DFT results

Q: What does rSCAN give for NiO (Fm-3m) (remark: doubtful)?
A: The DOS within ~0.2 eV of EF is 0.831 states/eV per atom and the avg. Fermi velocity vF is 4.484 10⁵ m/s.

Q: What does PBE give for BiTe (R-3m) (+0.5% biaxial strain in the (0001) plane)?
A: The DOS within ~0.2 eV of EF is 0.667 states/eV per atom, the total energy per atom referenced to zero strain is 0.340 meV/atom and the average in-plane stress (tensile positive) is 0.354 GPa.